First-principles data

According to r2SCAN+rVV10, FeLa2Te4 [Fd-3m, cubic] has a highest magnetic moment on any atom of 3.44 Bohr magnetons, a μ_0M of 0.18 T, a spin polarization ratio at the Fermi energy (absolute value) of 43 % and a ferromagnetic stabilization energy relative to the lowest competing magnetic order of 8 meV per magnetic atom.